Computed values

Crystal, Space group, Case, Method, Remark, Result
SnGe2, Pmm2, "Bi substituting for Sn (site 2 of 4), 1 in 8", optB88-vdW, -, mean density of states in a window of roughly ±0.4 eV centred on E_F 0.182 states/eV per atom
orthorhombic Au1 La2 Pt1 Zn4, "Amm2, #38", "point defect Co_Pt, 1 in 4", HSE06, -, mean density of states in a window of roughly ±0.4 eV centred on E_F 0.413 states/eV per atom
orthorhombic Ca1 Cl1 Cs2 I3(010), "Immm, #71", 15.1 Å film, vdW-DF-C09, -, ionization energy 5.2 eV
tetragonal Ir1 O4 Rb4, "I4/m, #87", -, TASK, not the ground state, highest spin magnetic moment among all atomic sites 1.736 Bohr magnetons
Cd6ZnS7, I-4m2, "neutral S vacancy (site 3 of 4), 28-atom cell", DD-r2SCANH, -, calculated largest spacing between adjacent energy levels near the Fermi level 2.218 eV; calculated electronic gap between occupied and empty levels 2.218 eV
orthorhombic Fe1 Ge1 Nb1(010), "Pnma, #62", 7.6 Å film, PBEsol, -, vacuum work function 4.6 eV
FeTa2S6, Cm, -, PET-OMat-S+D3(BJ) (machine-learned potential), -, bulk modulus B_0 60 GPa
trigonal Ni2 S3 Se1, "P-3m1, #164", "two-dimensional structure, 1 layer", r2SCAN+D3(BJ), -, mean nearest-neighbor separation 2.262 Å; out-of-plane distance between the outermost atoms 2.732 Å; unit cell dimension a 6.679 Å
2H-TaS2, "P63/mmc, #194", "point defect Si_S, 1 in 16", rVV10, -, unit cell dimension a 3.355 Å; c lattice constant 11.80 Å; ⟨d⟩ from the doped site to its 3 NNs 2.708 Å; volume change per atom -3.215 %
tetragonal Al1 Ir2 Nb1 Sr1, "I-4m2, #119", "point defect Ir_i (q = 0), 25-atom cell, from the pure elements", r²SCAN, -, formation energy 1.6 eV
cubic Ru7 Si8 Zn1, "Fd-3m, #227", far pair, HSE06, doubtful: it includes the strain energy of another functional's geometry, pair interaction energy E_int (negative values indicate attraction) -0.109 eV
HfRh4Zn2Si, P4/mmm, "As substituting for Si, 1 in 4", PBEsol, -, mean density of states in a window of roughly ±0.4 eV centred on E_F 0.271 states/eV per atom
tetragonal Ir1 Ta1 Zn2, "I-4m2, #119", -, HSE06, doubtful: it includes the strain energy of another functional's geometry, ΔE_f -0.4 eV/atom
Cd7HgSe7Te, P3m1, "Li substituting for Cd (site 1 of 7), 1 in 21", HSE06, -, calculated largest spacing between adjacent energy levels near the Fermi level 1.051 eV; calculated electronic gap between occupied and empty levels 0.000 eV
kesterite Cu2ZnSnSe4, "I-4, #82", "point defect Li_Cu (site 1 of 2), 1 in 8", r²SCAN, -, substitution energy E_sub -1.9 eV
tetragonal As1 La2 Se1, "P4/mmm, #123", "point defect P_Se, 1 in 8", HSEsol, -, mean density of states in a window of roughly ±0.4 eV centred on E_F 0.286 states/eV per atom